Computed values

Q: What does r2SCAN + spin-orbit coupling give for electrons as charge carriers in sulvanite copper niobium selenide in P-43m?
A: The thermoelectric power at 600 K and a carrier density of 1e+18 cm⁻³ is -695 μV/K, the thermoelectric power at 600 K and a carrier density of 1e+19 cm⁻³ is -497 μV/K, the thermoelectric power at 600 K and a carrier density of 1e+20 cm⁻³ is -301 μV/K and the thermoelectric power at 600 K and a carrier density of 1e+21 cm⁻³ is -120 μV/K.

Task: estimate the HSE06 + spin-orbit coupling result for electrons in K3Nb(O2)4 in I-42m.
Answer: (S²σ/τ)_max at T = 300 K 5.5 ×10¹⁰ W/(m K² s), (S²σ/τ)_max at T = 600 K 8.5 ×10¹⁰ W/(m K² s) and (S²σ/τ)_max at T = 900 K 8.0 ×10¹⁰ W/(m K² s)

Q: What does r2SCAN + spin-orbit coupling give for electrons as charge carriers in orthorhombic Ca₄MgSi₂N₆ in Fddd?
A: The thermoelectric power at 600 K and a carrier density of 1e+18 cm⁻³ is -624 μV/K, the thermoelectric power at 600 K and a carrier density of 1e+19 cm⁻³ is -428 μV/K, the thermoelectric power at 600 K and a carrier density of 1e+20 cm⁻³ is -246 μV/K and the thermoelectric power at 600 K and a carrier density of 1e+21 cm⁻³ is -95 μV/K.

Q: What does r²SCAN give for Li2ZnGeS4 in Pc?
A: The largest squared electromechanical coupling factor for thickness-shear vibration is 2.0 %, the largest effective e31 of a substrate-clamped film is 0.26 C/m2 and the maximum energy harvesting figure of merit is 0.99 GPa.